Q: What does r2SCAN+U shifted to the HSE06 gap give for FrFeF6 (R-3m)?
A: The onset of direct absorption at 1 per μm is 4.11 eV, the calculated onset above band gap is 0.06 eV, the onset of direct absorption at 10 per μm is 4.60 eV, the direct absorption at 589 nm is 0.00 per μm and the efficiency of an ideal solar cell 0.5 μm thick by direct absorption is 0.0 %.

Q: What does r2SCAN give for SrAu₆Ge (No. 166)?
A: The quadrupole coupling size (Ge) is 66.0 MHz and the highest NQR line (Ge) is 11.0 MHz.

Q: What does r2SCAN give for Ac₂MgGa₇ (No. 115)?
A: The reflectance (450 nm) is 63 %, the reflectance (550 nm) is 61 %, the reflectance (633 nm) is 61 % and the reflectance (650 nm) is 62 %.

Task: estimate the HSE06 result for C₁₈H₁₈Br₂O₁₀ (No. 2).
Answer: calculated least direct gap 3.91 eV and calculated band gap with spin-orbit coupling 3.72 eV